[GGA-PBEsol] Na9Sb2P (C2/m), Ge substituting for Sb, 1 in 4 (remark: doubtful: the moment doesn't fit the electron count, so bands are partly filled on this k-mesh): calculated E_gap (HOMO-LUMO) = 0.000 eV